Computed values

crystal & symmetry & system & method & remark & lowest eigenvalue of the elastic dipole tensor in charge state -1, with the Fermi level at the VBM (positive for lattice expansion) [eV] & second-largest principal value of the elastic dipole tensor Pij at q = -1 with the Fermi level at the valence band edge (positive sign for expansion) [eV] & P_max(q = -1, EF = E_VBM), largest eigenvalue of the elastic dipole tensor (positive = expansion) [eV] \\
\hline
monoclinic HfO2 & P21/c & F on O's site next to interstitial F, in its lowest form at each charge & DD-r²SCAN & the supercell may bias an open shell's anisotropy; not checked against measurements & 0.8 & 4.1 & 9.0 \\